[TPSS] GaAl2BN4 (space group P3m1): formation enthalpy = -0.91 eV per atom